Computed values

Within DFT (r2SCAN), V₂B (I4/m) is found to have a shear modulus G of 187 GPa and a modulus of elasticity of 449 GPa.
Within DFT (r2SCAN), Nd₄Al₂O₉ (P2₁/c) is found to have a shear modulus G of 62 GPa and a modulus of elasticity of 160 GPa.
Within r²SCAN+U, PaVO₅ (Pbcm) is found to have a shear modulus G of 66 GPa and a modulus of elasticity of 174 GPa.
Sc₄Bi₂O (I4/mmm) was studied in DFT (r2SCAN), where its shear modulus G equals 40 GPa and its modulus of elasticity equals 102 GPa.
Al10Si2O19 (Pm) was studied in r²SCAN+rVV10, where its shear modulus G equals 70 GPa and its modulus of elasticity equals 177 GPa.
K₃Ta₃O₆(BO₃)₂ (P6̄2m) was studied in DFT (r2SCAN), where its shear modulus G equals 65 GPa and its modulus of elasticity equals 172 GPa.
Within DFT (r2SCAN), Cs₂Ti₂O₅ (C2/m) is found to have a shear modulus G of 31 GPa and a modulus of elasticity of 79 GPa.
Within DFT (r2SCAN), Li₃MoO₄ (I4̄2m) is found to have a shear modulus G of 70 GPa and a modulus of elasticity of 171 GPa.